We ran rMGGAC on Ba3S2Se [#164] and found that its hole mass (harmonic mean over directions) is 0.720 m_e. We ran LDA on RbNaBr2 [P4/nmm] and found that its highest zone-centre vibration of the computed cell is 235.5 cm⁻¹. We ran r²SCAN on Ti4VC4 [I4/m] and found that its density is 4.885 g/cm³, its mean distance to the nearest neighbour is 2.039 Å, its lattice constant a is 6.756 Å, its lattice constant c is 4.326 Å and its mean distance from the V site to its 4 nearest neighbours is 2.081 Å. When TiIrPtAu [Pmmm] (on the lattice of TiIrPtNi) is calculated with LAK, the density of states within about 0.2 eV of the Fermi level is 0.299 states/eV per atom and the mean Fermi velocity is 3.559 10⁵ m/s. When HfMo3C4 [Cmmm] is calculated with WC, the density of states within about 0.2 eV of the Fermi level is 0.543 states/eV per atom. We ran HSE06+BSE on TiSiO4 [F-43m] and found that its binding energy of the lowest direct exciton is 2.287 eV, its energy of the lowest bright exciton is 4.099 eV and its refractive index at 589 nm with excitons is 1.689. When In2GaAlAs4 [P3m1] (on the lattice of In2GaAlP4) is calculated with HSE06 (remark: without LO-TO splitting), the top optical phonon is 408 cm-1. When V4SnN2Se [#187] is calculated with r²SCAN (remark: doubtful), the density is 6.754 g/cm³, the mean distance to the nearest neighbour is 2.240 Å, the lattice constant a is 3.197 Å, the lattice constant c is 11.93 Å and the mean distance from the N site to its 6 nearest neighbours is 2.067 Å. When Ga4AsSb3 [#25] is calculated with PET-OMat-S (machine-learned potential), the energy of formation is -0.18 eV/atom. We ran HSE06 on SnPb2CGe2 [#119] and found that its density of states within about 0.2 eV of the Fermi level is 0.175 states/eV per atom. When zirconium vanadium niobium nitride (ZrVNb2N4) [#25] (in the ZrTaNb2N4 lattice) is calculated with PBEsol, the density of states within about 0.2 eV of the Fermi level is 0.471 states/eV per atom. We ran PBEsol on lithium zirconium iridium germanide (LiZrIrGe) [#216] and found that its mean electron mass is 0.47 m_e. When CuAgHgSnS4 [#82] (under biaxial strain of +2.25% in the (001) plane) is calculated with HSE06, the calculated band gap is 0.76 eV. When manganese ruthenium arsenide (MnRu2As) [#225] is calculated with r²SCAN (remark: without LO-TO splitting), the top optical phonon is 260 cm-1. When SnSiO4 [#82] (under uniaxial strain of -1.2% in the [100] direction) is calculated with r²SCAN, the energy relative to the unstrained cell is 0.523 meV/atom and the uniaxial stress, positive in tension is -0.416 GPa. We ran HSE06+D3(BJ) on vanadium zinc bromide (VZnBr4) [#12] (in the VCdBr4 lattice) and found that its net moment is 0.50 μB/atom.